Computed values

Calculations on TiP (titanium phosphide) [P6_3/mmc] with r²SCAN+SOC yield a density of states N(E) averaged over approximately E_F ± 0.2 eV of 0.382 states/eV per atom. With r²SCAN, we obtain for AlB2-type ZrB2 [P6/mmm] (at 10 GPa) a density of states N(E) averaged over approximately E_F ± 0.2 eV of 0.097 states/eV per atom.